Within r2SCAN meta-GGA, the (100) HgMnRb2Cl6 surface in Fm-3m (t_film = 14.4 Å) (remark: not the ground state) is found to have a highest spin moment of any atom of 4.493 Bohr magnetons.
IrAgRu10Mo2W2 in Imm2 was studied in HSE06 hybrid DFT, where its formation energy from the elements equals -0.04 eV per atom.
TiZrSi2O8 in I-4m2 was studied in GGA-PBEsol, where its E_onset (α = 10 μm⁻¹) equals 3.067 eV, its reflectivity R(λ = 589 nm) equals 17.07 %, its refractive index n (λ = 589 nm) equals 2.408, its extinction coefficient at 589 nm equals 0.000, its refractive index n (λ = 193 nm) equals 2.058 and its extinction coefficient at 193 nm equals 0.792.
Within PBEsol+D3, a free-standing 2D crystal of ordered SnS0.5Se1.5 in Pmn2_1 (2 monolayers) is found to have a calculated bandgap energy of 0.73 eV.
PbZr2C in P6_3/mmc was studied in vdW-DF3-opt1 (remark: doubtful: it includes the strain energy of another functional's geometry), where its formation energy from the elements equals -0.78 eV per atom.
A free-standing 2D crystal of SiSTe in P2_1/c (1-layer) was studied in HSE06+D3, where its cleavage energy equals 0.15 J m⁻².
Within rev-vdW-DF2, a free-standing 2D crystal of Pb2CaBr6 is found to have a conduction band minimum below the vacuum level of 4.09 eV.
Within HISS, Gd2RbCsSe4 in P2/m is found to have a highest spin moment of any atom of 7.036 Bohr magnetons and an enthalpy of mixing ΔH_mix from the R-3m end members RbGdSe2 and CsGdSe2 of 5.127 meV per atom.
AgAu2Mn in I-4m2 was studied in r2SCAN meta-GGA, where its a equals 4.027 angstrom and its lattice parameter c equals 8.335 angstrom.
Within HSE12s, a bismuth dopant on a niobium site in NbHf2S3Te3 in P3m1 (on 1 of 4 sublattice sites) is found to have a density of electronic states g(E) within roughly 0.4 eV on either side of the Fermi level of 0.248 states/eV per atom.
A free-standing 2D crystal of Ge2Sb4STe7 in Pm (1-layer) was studied in r2SCAN+rVV10 (remark: doubtful), where its ionization potential equals 5.65 eV.
Within r2SCAN meta-GGA, a neutral Pd vacancy in Sr3Pd2As3 in P21/m (32-atom cell) is found to have a density of electronic states g(E) within roughly 0.4 eV on either side of the Fermi level of 0.344 states/eV per atom.